Simulation summary

## short-circuited W(110)/Hf$_{0.5}$Zr$_{0.5}$O$_2$(001)/W(110) capacitor with a polar Pca2_1 film, 8 cation planes thick, ordered alloy, bcc W strained to fit the film, abrupt single-domain model, polarization counted from cubic fluorite, planes counted from the interface that the polarization points away from
r²SCAN+rVV10 results
remark: not checked against measurements
mean cation Bader charge in cation plane 7: 2.66 e
mean cation Bader charge in cation plane 8: 2.29 e

## tetragonal PbTiO$_3$(001) film (space group P4mm) between two short-circuited RuO$_2$-terminated SrRuO$_3$(001) electrodes, monodomain ferroelectric of 17 cation planes with PbO terminations, biaxially strained by -3%, cubic-perovskite-type SrRuO$_3$ epitaxially strained to it, atomically sharp interfaces, planes counted from the interface with negative bound polarization charge
r²SCAN+rVV10 results
remark: not checked against measurements
mean cation Bader charge in cation plane 7: 1.43 e
mean cation Bader charge in cation plane 8: 2.27 e
mean cation Bader charge in cation plane 9: 1.43 e
mean cation Bader charge in cation plane 10: 2.27 e
mean cation Bader charge in cation plane 11: 1.43 e
mean cation Bader charge in cation plane 12: 2.27 e

## shorted MIM capacitor with a wurtzite GaN(0001) dielectric and Mo(110) electrodes, 8 cation planes thick, bcc Mo strained to fit the film, abrupt single-domain model, planes counted from the interface that the polarization points away from
r²SCAN+rVV10 results
remark: not checked against measurements
mean cation Bader charge in cation plane 7: 1.61 e
mean cation Bader charge in cation plane 8: 1.12 e

## a shorted capacitor of wurtzite GaN (0001) between Zr-ended ZrN(111) electrodes, 8 cation planes thick, rock-salt ZrN strained to fit the film, abrupt single-domain model, planes counted from the interface that the polarization points away from
r²SCAN+rVV10 results
remark: not checked against measurements
mean cation Bader charge in cation plane 7: 1.25 e
mean cation Bader charge in cation plane 8: 0.89 e